Simulation summary

the SiHCH2CHCH2* fragmentation step giving CH2CHCH2* + SiH* on a CoSi2(110) slab with an Co/Si mixed termination was studied in harmonic transition-state theory on rev-vdW-DF2 (remark: this method missed its lab check on barriers), where its 300 °C reverse rate constant per site at unit coverages, log10(k/s⁻¹) equals 4.0.
the surface step Ni(CH2CHCH2)* + H* → Ni* + CH3CHCH2* over Al-terminated Ni2Al3(10-11) was studied in harmonic transition-state theory on r2SCAN+rVV10//rev-vdW-DF2 (remark: the same calculation in rev-vdW-DF2 missed its lab check on barriers; the surface itself rearranges; the saddle is only one stage's, and another may be higher; a lower minimum than the products' lies just after the saddle; DFT didn't follow the whole path), where its 300 °C reverse rate constant per site at unit coverages, log10(k/s⁻¹) equals 2.4.
the reaction RuO(cymene)* → Ru(cymene)* + O* on Ru(10-15) precovered with 8.9 O per nm² (1.69 nm² cell, cymene: p-cymene) was studied in harmonic transition-state theory on optB88-vdW//rev-vdW-DF2 (remark: the same calculation in rev-vdW-DF2 missed its lab check on clean surfaces' barriers; the layer rearranges into a lower form than its reference; the layer has a lower arrangement that the search missed; the search may have missed a lower arrangement of the layer), where its 300 °C reverse rate constant per site at unit coverages, log10(k/s⁻¹) equals 4.0.
Within harmonic transition-state theory on r2SCAN+rVV10//rev-vdW-DF2, the reaction SiBrN(CH3)2* → SiN(CH3)2* + Br* on Si/Ti-terminated C54-TiSi2(131) (axes a < b < c) (remark: the same calculation in rev-vdW-DF2 missed its lab check on barriers; an earlier saddle may be higher) is found to have a 300 °C reverse rate constant per site at unit coverages, log10(k/s⁻¹) of -0.1.
Within harmonic transition-state theory on RPBE//rev-vdW-DF2, the reaction SiH3Cl* → SiH2Cl* + H* on Ru/Si-terminated CsCl-type RuSi(110) precovered with 7.2 Cl per nm² (0.97 nm² cell) (remark: the surface itself rearranges; the layer rearranges into a higher form than its reference, and a lower one may exist) is found to have a 300 °C reverse rate constant per site at unit coverages, log10(k/s⁻¹) of 8.9 and a log10 of the reactive sticking probability at 300 °C, assuming no blocking by the layer of -10.4.
Within harmonic transition-state theory on r2SCAN+rVV10//rev-vdW-DF2, the reaction between surface-bound Ta(NH)I3 and one hydrogen adatom to give Ta(NH)I2 and HI, both adsorbed, on the N-terminated (10-11) face of epsilon-phase TaN (remark: the same calculation in rev-vdW-DF2 missed its lab check on barriers; the barrier may be far too high, as the path may not begin at the reactant's lowest pose) is found to have a 300 °C reverse rate constant per site at unit coverages, log10(k/s⁻¹) of -4.2.
the reaction Ti(CH2)(CH3)Cp2* → Ti(CH3)Cp2* + CH2* on Si/Ti-terminated Ti5Si3(0001) was studied in harmonic transition-state theory on optB88-vdW//rev-vdW-DF2 (remark: the same calculation in rev-vdW-DF2 missed its lab check on barriers; the program warned about an electronic state; an adsorbate's ring lies on the surface, and has nearly left its metal; the barrier may be far too high, as the path may not begin at the reactant's lowest pose), where its 300 °C reverse rate constant per site at unit coverages, log10(k/s⁻¹) equals -11.8.
Within harmonic transition-state theory on r2SCAN+rVV10//rev-vdW-DF2, the reaction Rh(Cp)* + O* → Rh(cyclo[CCHCHCHCH])* + OH* on Rh(111) (remark: the same calculation in rev-vdW-DF2 missed its lab check on barriers; an adsorbate's ring lies on the surface, and has nearly left its metal; the slab's lower magnetic state isn't used) is found to have a 300 °C reverse rate constant per site at unit coverages, log10(k/s⁻¹) of 0.4.
Within harmonic transition-state theory on RPBE//rev-vdW-DF2, the SiH3–Cl bond-breaking step SiH3Cl* → SiH3* + Cl* on Si-terminated t-MoSi2(112) with 4.0 N(CH3)2 nm⁻² preadsorbed (1.24 nm² cell) (remark: an adsorbed state may be short-lived; the barrier may be too low, as DFT didn't follow the whole path) is found to have a 300 °C reverse rate constant per site at unit coverages, log10(k/s⁻¹) of -1.7.
the reaction Ni(iPr-amd)2* → Ni(iPr-amd)* + iPr-amd* on Al-terminated NiAl(100) (iPr-amd: N,N'-diisopropylacetamidinate) was studied in harmonic transition-state theory on optB88-vdW//rev-vdW-DF2 (remark: the same calculation in rev-vdW-DF2 missed its lab check on barriers; the path may rise further; only an estimate, as no saddle converged), where its 300 °C reverse rate constant per site at unit coverages, log10(k/s⁻¹) equals -40.0 and its base-10 logarithm of the reactive sticking coefficient at 300 °C equals 0.0.
Within harmonic transition-state theory on RPBE//rev-vdW-DF2, the reaction HfCp2N* → HfCp2* + N* on Hf/N-terminated HfN(100) (remark: the barrier may be far too high, as the path may not begin at the reactant's lowest pose) is found to have a 300 °C reverse rate constant per site at unit coverages, log10(k/s⁻¹) of 8.3.
Within harmonic transition-state theory on rev-vdW-DF2, the reaction Ti(N(CH3)2)3(Cp)* → Ti(cyclo[CCHCHCHCH])(N(CH3)2)3* + H* on Si-terminated TiSi(210) (axes b < c < a) (remark: this method missed its lab check on barriers; an adsorbate's ring lies on the surface, and has nearly left its metal; the barrier may be too low, as DFT didn't follow the whole path) is found to have a 300 °C reverse rate constant per site at unit coverages, log10(k/s⁻¹) of -0.1.
Within harmonic transition-state theory on r2SCAN+rVV10//rev-vdW-DF2, the reaction SiH4* → SiH3* + H* on Ni/Si-terminated NiSi(111) precovered with 1.7 CH2CHCH2 per nm² (1.16 nm² cell) (remark: the same calculation in rev-vdW-DF2 missed its lab check on clean surfaces' barriers) is found to have a 300 °C reverse rate constant per site at unit coverages, log10(k/s⁻¹) of 0.3 and a log10 of the reactive sticking probability at 300 °C, assuming no blocking by the layer of -0.4.
the reaction IrCp(CO)2* → Ir(cyclo[CCHCHCHCH])(CO)2* + H* on Al/Ir-terminated IrAl(110) was studied in harmonic transition-state theory on RPBE//rev-vdW-DF2 (remark: an adsorbate's ring lies on the surface, and has nearly left its metal), where its 300 °C reverse rate constant per site at unit coverages, log10(k/s⁻¹) equals 3.3.
the reaction MoH2(EtCp)* → MoH(EtCp)* + H* on Mo(110) was studied in harmonic transition-state theory on optB88-vdW//rev-vdW-DF2 (remark: the same calculation in rev-vdW-DF2 missed its lab check on barriers; an adsorbate's ring lies on the surface, and has nearly left its metal), where its 300 °C reverse rate constant per site at unit coverages, log10(k/s⁻¹) equals 11.0.
Within harmonic transition-state theory on optB88-vdW//rev-vdW-DF2, SiH2Cl2(ads) → SiH2Cl(ads) + Cl(ads) on NbSi2(10-12) (Si termination, Br precoverage 6.5 nm⁻²) (1.53 nm² cell) (remark: the same calculation in rev-vdW-DF2 missed its lab check on clean surfaces' barriers; the surface itself rearranges; the layer rearranges into a higher form than its reference, and a lower one may exist; only an estimate, as no saddle converged) is found to have a 300 °C reverse rate constant per site at unit coverages, log10(k/s⁻¹) of 4.8 and a log10 of the reactive sticking probability at 300 °C, assuming no blocking by the layer of -13.4.